Simulation summary

[optB88-vdW//rev-vdW-DF2] MoF6 adsorbed on Mo(110) with a precoverage of 3.6 C2H5 nm⁻², 1.12 nm² surface supercell (remark: the same calculation in rev-vdW-DF2 missed its lab check on clean surfaces; the layer rearranges into a higher form than its reference, and a lower one may exist): Ead (negative = bound) = -3.36 eV
[rev-vdW-DF2] H2* on W(110) (remark: this method missed its lab check): Ead (negative = bound) = -0.43 eV
[RPBE-D3//r2SCAN+rVV10] AlMe2Cl adsorbed on bare monoclinic HfO2(-111), coverage 0.76 × 10¹⁴ cm⁻², molecular state (remark: not checked against measurements; counts from the monomer, though the vapour can be largely dimers): energy of adsorption, negative when adsorption is favorable = -2.32 eV
[rev-vdW-DF2//r2SCAN+rVV10] BCl3 on the rutile SnO2(110) facet, hydroxylated with 4.7 terminal and 4.7 bridging OH per nm², coverage 0.78 × 10¹⁴ cm⁻², molecular state (remark: not checked against measurements; depends on the slab's thickness): energy of adsorption, negative when adsorption is favorable = -1.11 eV
[HSE06-D3//r2SCAN+rVV10] CF4 on the (101) face of low-cristobalite SiO2 bearing 4.9 single silanol groups per nm², coverage 0.61 × 10¹⁴ cm⁻², molecular state (remark: the same calculation in r2SCAN+rVV10 missed its lab check): energy of adsorption, negative when adsorption is favorable = -0.17 eV
[vdW-DF2] SiHCl3 on bare θ-phase TaN(0001) terminating in Ta, coverage 1.12 × 10¹⁴ cm⁻², molecular state (remark: the same calculation in r2SCAN+rVV10 missed its lab check; the surface is metastable, as it has a lower form; at best metastable, as a reacted form is lower in r2SCAN+rVV10): energy of adsorption, negative when adsorption is favorable = -0.33 eV
[RPBE//rev-vdW-DF2] BH2N(C(CH3)(NCH3))(CH3) adsorbed on the Co(0001) surface (remark: the same calculation in rev-vdW-DF2 missed its lab check): Ead (negative = bound) = -0.54 eV, formation energy referenced to gas-phase BH3, NH3, CH4 and H2 = 3.51 eV
[RPA@PBEsol//r2SCAN+rVV10] H2S on TiN(111) with surface NH groups at full coverage in the next nitrogen lattice positions, coverage 1.08 × 10¹⁴ cm⁻², molecular state (remark: not checked against measurements; an idealized termination): energy of adsorption, negative when adsorption is favorable = -0.18 eV
[RPBE-D3//r2SCAN+rVV10] H2O on the bare surface of amorphous Al2O3, coverage 0.90 × 10¹⁴ cm⁻², molecular state (remark: not checked against measurements; one small patch, and a learned potential made the glass; at best metastable, as a reacted form is lower in r2SCAN+rVV10): energy of adsorption, negative when adsorption is favorable = -1.12 eV
[rev-vdW-DF2] H2 adsorbed on Ru(0001) precovered with 2.5 (Cp) per nm², 1.59 nm² cell (remark: this method missed its lab check on clean surfaces; an adsorbed state may be short-lived): Ead (negative = bound) = -0.43 eV
[r2SCAN+rVV10//rev-vdW-DF2] CH3CH(CH3)CH3 adsorbed on Mo/N-terminated β-Mo2N(001) (remark: the same calculation in rev-vdW-DF2 missed its lab check): Ead (negative = bound) = -0.67 eV, E_form using CH4 gas and H2 gas as references = 1.49 eV
[ωB97M-V//r2SCAN+rVV10] hexafluoroacetylacetone (enol) adsorbed on Si(111), with one H on each top Si atom, coverage 0.87 × 10¹⁴ cm⁻², molecular state (remark: not checked against measurements; at best metastable, as a reacted form is lower in r2SCAN+rVV10): energy of adsorption, negative when adsorption is favorable = -0.43 eV